| Compound | Case | Theory | Remark | Excess energy of the equally strained parent bulk over the zero-strain bulk monoclinic polymorph (P21/c) [meV per cation] |
|---|---|---|---|---|
| substrate-free ZrO$_2$ film 5 cation layers thick, cut parallel to the (111) plane of the cubic Fm-3m crystal | at +3% biaxial strain, bare, held to its symmetry | one-shot HSE06 on r2SCAN+rVV10 orbitals and geometries | not checked against measurements | 237.3 |